{"formula": "AsGa", "case": "vanadium dopant on a Ga site, charge -1, spin 3/2, about C3v symmetry, nucleus: V with 4 As at 2.50 to 2.51 Å, part of the defect and with the most spin", "xc": "PBEsol on HSE06 geometries", "remark": "not checked against measurements", "quadrupole coupling constant e²qQ/h for ⁵¹V [MHz]": 4.85}
{"formula": "rearranged form of amorphous Si3N4 with NH2 and NH, then modified (added HCl: 6.9 per nm²)", "case": "recoil ejection of SiCl2 from the surface, kick along the outward normal to the group SiCl2 as a whole, which has 2 Si-N bonds to the surface and whose Si lies 4.09 Å below the highest atom, 1.16 nm² cell at 0 K, one trajectory after a recoil of 28.07 eV", "xc": "r2SCAN molecular dynamics", "remark": "a learned potential made the glass", "ΔPE at 61.04 fs [eV]": 13.16, "ΔPE at 71.54 fs [eV]": 13.92, "ΔPE at 83.54 fs [eV]": 14.70, "ΔPE at 104.54 fs [eV]": 15.31, "ΔPE at 118.04 fs [eV]": 14.17}
{"formula": "gas-phase addition Mo((CH3)3CN)2(N(CH3)2)2 + BH3 → MoH(BH2NC(CH3)3)((CH3)3CN)(N(CH3)2)2", "xc": "PW6B95-D3(BJ)//ωB97X-D3(BJ)", "remark": "not checked against measurements; a species has a lower, rearranged form", "reaction enthalpy ΔHr (298 K) [kJ/mol]": -95.6}
{"formula": "Ge(100)-2×1 with the dangling bond of every dimer atom saturated by one F", "case": "etch step (*Ge)GeF3 + H2O(g) → *GeH + GeF3(OH)(g) (H2O breaking the last Ge-Ge back bond; once the site has reacted with 2 F2), 1.28 nm² cell", "xc": "HSE06-D3(BJ)//r2SCAN+rVV10", "remark": "not checked against measurements; may include the relief of strain in an etched pit; other bonds change too", "overall reaction energy (isolated reactants to isolated products) [eV]": 0.43, "ΔE (separated reactants → adsorbed products) [eV]": -0.15, "energy required to desorb the volatile reaction product [eV]": 0.58}
{"formula": "interstitial B at the coincidence interface of IrAl(110) with O-terminated α-quartz SiO2(0001)", "case": "one solute atom per 1.27 nm², matched at 10:6 surface cells, rotated by 0°, SiO2 strained by 1.4% and -0.6%", "xc": "r2SCAN meta-GGA", "remark": "not checked against measurements; an idealized interface, with no sites tried inside the SiO2; the partner has distorted; the host has moments that may be an artifact; the conductor would break within itself first; the fracture surfaces are metastable; the bare oxygen-rich face may have a lower form", "free-surface segregation energy from an interstitial site in bulk IrAl (negative if bound), solute on the IrAl fracture surface [eV]": -5.25}
{"formula": "[Sb(C₆H₄O₂)(OH)₄]⁻ in aqueous solution", "case": "octahedral, singlet, ligand bound by 2 phenolic O; ligand, in any protonation state: catecholate", "xc": "ωB97M-V/SMD//B3LYP-D4 with no outer waters", "Wiberg bond index between Sb and the ligand's phenolic O": 0.49, "lowest Sb–OH Wiberg bond index": 0.58, "largest Sb–hydroxide Wiberg bond order": 0.60}
{"formula": "rearranged form of fluorinated wurtzite ZnO(10-10), with F", "case": "recoil ejection of F from the surface, kick 25° from the outward normal at a random open azimuth to the F atom, which has 2 F-Zn bonds to the surface and is outermost, 1.34 nm² cell at 0 K, one trajectory after a recoil of 6.659 eV", "xc": "r2SCAN molecular dynamics", "largest force drawing F back toward the surface [eV/Å]": 2.98, "height gained by the fluorine atom at the force maximum [Å]": 0.80, "polar emission angle as the F comes clear of the surface [deg]": 45, "lateral kinetic energy of the F atom as it clears the surface [eV]": 0.70, "kinetic energy of the substrate when F clears the surface [eV]": 0.40, "largest displacement of any substrate atom when the fluorine atom breaks free of the surface [Å]": 0.63}
{"formula": "heavily Ga-doped Si₃Ge (P-4m2) with 0.694% substitution on the Si sublattice (2.5×10²⁰ cm⁻³)", "case": "ordered alloy, periodic array of neutral dopants, site beside 2 Si and 2 Ge, at the undoped r2SCAN lattice, site symmetry mm2, no spin-orbit coupling", "xc": "TASK on r2SCAN geometries", "remark": "not checked against measurements; another form is close in energy, and other methods may prefer it", "E_VBM − EF (pristine host, rigid bands, equal hole concentration) [eV]": 0.164, "D(EF) for rigid bands of the pure host at matched hole density [per eV per cm³]": 2.6e+21}
{"formula": "non-crystalline Ga₂O₃", "case": "Ga atom (bonded to 4 O; 3.64 Å from the defect) at an O vacancy (charge 0; the missing O was bonded to 3 Ga; nearest metals Ga at 1.6 Å, Ga at 1.6 Å, Ga at 2.7 Å, Ga at 3.1 Å and Ga at 3.6 Å)", "xc": "r2SCAN meta-GGA", "remark": "such values missed their lab check; a learned potential made the glass", "quadrupole interaction constant C_Q of the ⁷¹Ga nucleus [MHz]": 26.4, "asymmetry parameter of the nuclear quadrupole interaction": 0.43}
{"formula": "cleavage of adsorbed BN(C(CH₃)(NCH₃))(CH₃) into surface-bound N,N'-dimethylacetamidinate and B* on the (0001) face of cobalt", "case": "Me-amd: N,N'-dimethylacetamidinate", "xc": "optB88-vdW//rev-vdW-DF2", "remark": "the same calculation in rev-vdW-DF2 missed its lab check", "Ea from the adsorbed reactant [eV]": 1.55}
{"formula": "luzonite Ga3AlAs4", "sg": "P-43m", "case": "Pb on Al's site, an ordered alloy", "xc": "HSE06 hybrid DFT", "remark": "this method missed its lab check on levels", "ZPL (h⁺ capture at q = 0) [eV]": 1.46, "Franck–Condon relaxation energy on hole trapping by the 0 charge state [eV]": 0.18, "average phonon energy for hole capture in charge state 0 [meV]": 24, "lower limit of the Huang-Rhys parameter for hole capture at q = 0": 7.8, "classical barrier ΔEb for non-radiative hole capture in the 0 charge state [eV]": 2.23, "vertical emission energy for radiative hole capture by the 0 state [eV]": 1.28}
{"formula": "antipolar orthorhombic (Pbca) Hf0.5Zr0.5O2 with Sr on 3.12% of the cation sites and compensating vacancies on 1.56% of the O sites", "case": "clamped to the polar phase's (001) plane at -2% biaxial strain, in its own lowest orientation, one quasi-random Zr16Hf15SrO63 cell", "xc": "r2SCAN+rVV10", "remark": "not checked against measurements", "short lattice constant of the pseudocubic cell [Å]": 4.945, "intermediate pseudocubic lattice parameter [Å]": 5.156, "maximum pseudocubic lattice parameter [Å]": 5.265}
{"formula": "decomposition of CH₃CH₂I* to CH₂CH₂I* + H* over Mo(110) in the presence of coadsorbed cyclopentadienyl (Cp) at 2.3 nm⁻²", "case": "1.75 nm² cell", "xc": "harmonic transition-state theory on RPBE//rev-vdW-DF2", "remark": "any barrier to entering the layer is left out; the saddle is mainly another motion than the bond's breaking; further bonds break past the saddle", "log10(reaction probability per collision from the gas) at 300 °C, site blocking by the layer ignored": -3.6}
{"formula": "the reaction Si2H6* → 2 SiH3* on Si-terminated tetragonal WSi2(112) precovered with 18.5 W per nm²", "case": "1.24 nm² cell", "xc": "rev-vdW-DF2", "remark": "this method missed its lab check on clean surfaces' barriers; an adsorbed state may be short-lived; the layer is metastable; only an estimate, as no saddle converged; a reactant or product has no intact minimum", "Ea,rev (from separately adsorbed products) [eV]": 1.71}
{"formula": "reaction Ni(iPr-dad)* → Ni* + iPr-dad* on Al-terminated NiAl(100)", "case": "iPr-dad: 1,4-diisopropyl-1,4-diazabutadiene", "xc": "r2SCAN+rVV10//rev-vdW-DF2", "remark": "the same calculation in rev-vdW-DF2 missed its lab check; the saddle has no imaginary mode on a rigid slab; the barrier may be too low, as DFT didn't follow the whole path; an earlier saddle may be higher", "Ea from the adsorbed reactant [eV]": 0.88}
{"formula": "substitutional Co (Ni site) at the (101) twin boundary of NiSi in the MnP structure", "case": "0.99 solute atoms per nm²", "xc": "r2SCAN + Landauer transport", "remark": "this method missed its lab check on pure metals' clean boundaries; a lower structure may exist; the solute hardly binds there; the solute's site lies off the boundary plane; may not be converged", "excess specific resistance relative to the clean boundary [fΩ m²]": 0.15, "area-specific resistance [fΩ m²]": 1.83, "mean electron reflection probability [%]": 53.3, "G/A (Landauer) [×10¹⁵ S/m²]": 0.2913}
{"formula": "2-atom Ru cluster on α-cristobalite SiO₂(101) at 4.9 Cl nm⁻²", "case": "unreacted with the surface", "xc": "r2SCAN+rVV10", "remark": "this method missed its lab check; rests on an intact structure that is metastable against reacting with the surface; the flat form may be barely stable, or a saddle; its magnetic state differs between methods", "energy difference between heaped or upright and flat-lying structures (former minus latter) [eV]": 0.29}
{"formula": "aqueous conversion of [Fe(C6H12NO4)(H2O)2]²⁺ (distorted octahedral, sextet, ligand bound by 2 alcohol OH, 1 amine N and 1 carboxyl O, protonated at coordinated alcohol O ×2) to [Fe(C6H13NO4)(OH)(H2O)3]²⁺ (octahedral, sextet, ligand bound by 1 alcohol OH and 1 carboxyl O, protonated at alcohol O, amine N and coordinated alcohol O)", "case": "balanced by liquid water; ligand, in any protonation state: bicinate", "xc": "r2SCAN-D4/SMD//B3LYP-D4 with no outer waters", "remark": "not checked against measurements", "ΔG° at 25 °C [kJ/mol]": 9.7}
{"formula": "an O vacancy with 2 N in place of 2 O beside it near the interface of amorphous La2O3 on amorphous SiO2", "case": "1.8 Å into the amorphous La2O3 from interface 1", "xc": "HSE06 hybrid DFT", "remark": "one site in one model; involves a charge at which two N have bonded as N2 or its anion; the defect moves or rebonds away from this site; includes a wider rearrangement of the stack; an unsure charge correction; this method missed its lab check", "ε(+6/+5) − E_VBM, a-La₂O₃ [eV]": 2.19, "ε(+2/0) − E_VBM, a-La₂O₃ [eV]": 3.47}
{"formula": "baddeleyite-type HfO₂", "case": "Liᵢ-Ti_Hf, charge 0, spin 1/2, about C1 symmetry, nucleus: O with 1 Li at 2.07 Å, 3 Hf at 2.17 to 2.25 Å and 1 Ti at 2.24 Å, 2.24 Å from the atom with the most spin", "xc": "DD-PBE0 on HSE06 geometries", "isotropic part of the ¹⁷O hyperfine tensor [MHz]": 1.88, "¹⁷O dipolar hyperfine coupling T (A∥ = a_iso + 2T) [MHz]": -1.95, "oxygen-17 quadrupole coupling constant (QCC) [MHz]": 0.84, "net spin within the atom's Voronoi cell [electrons]": 0.012}
{"formula": "aqueous Si–Ge oxidation reaction between H₂O₂ and the Si(GeH₃)(OH)₂–GeH₃ molecular cluster model of SiGe", "case": "2 further explicit waters, etchant at 1 mol/L, an alternative to the lowest path found, one-step oxidation", "xc": "ωB97M-V/SMD//B3LYP-D4", "remark": "this method missed its lab check; ωB97M-V's barriers for Ge and SiGe are far above those from measured etch rates", "Gibbs free energy barrier at 25 °C (largest rise from the reactants or any preceding minimum) [kJ/mol]": 106.3}
{"formula": "monoclinic O₂Zr", "case": "Ir_Zr center, net spin 2 μB at charge +1 and 1 μB at charge 0", "xc": "r2SCAN meta-GGA", "remark": "the spin is unsure", "total mass-weighted distortion ΔQ (+1/0) [amu^½ Å]": 1.69, "largest single-atom relaxation between charge states +1 and 0 [Å]": 0.12}
{"formula": "h-BN", "sg": "P63/mmc", "case": "Mg on B's site, at the measured lattice, charge +1, spin 1, about C3v symmetry, nucleus: Mg with 4 N at 1.99 to 2.11 Å, part of the defect, 1.99 Å from the atom with the most spin", "xc": "HSE06 hybrid DFT", "remark": "the isotropic part lacks core polarization", "²⁵Mg principal hyperfine coupling constant of smallest magnitude [MHz]": 7.60, "magnesium-25 hyperfine interaction along the principal axis of second-strongest coupling [MHz]": 7.60, "²⁵Mg principal hyperfine coupling constant of largest magnitude [MHz]": 8.07}
{"formula": "a-GaZnO (Ga:Zn = 5:1)", "case": "O atom (of a hydroxyl; neighbours Ga at 1.87 Å (which has 5 O), Ga at 1.94 Å (5 O); H at 0.994 Å; 0.99 Å from the defect) at interstitial H (charge +1; as a hydroxyl; nearest metals Ga at 2.4 Å, Ga at 2.4 Å, Ga at 2.6 Å, Zn at 2.7 Å and Zn at 3.1 Å), 1 eV broadening, energy scale calibrated to ZnO's measured peak", "xc": "LAK with a full core hole on r2SCAN geometries", "remark": "not checked against measurements; a learned potential made the glass", "O K-edge σ_abs at peak 1 of 2 [Mb]": 0.99, "O K-edge XAS intensity at the top of peak 2 of 2 (as a cross section) [Mb]": 1.35}